Au1 In4 Pd1 Sr2 (Amm2, No. 38), (010)-oriented surface, thickness t = 4.6 Å by HSE06 hybrid DFT (remark: doubtful: it includes the strain energy of another functional's geometry) -> specific surface energy 0.8 J m-2
Ta3Mo (I4/mmm), (100) surface, 9.2 Å film by DFT (PBEsol) -> specific surface energy 2.7 J m-2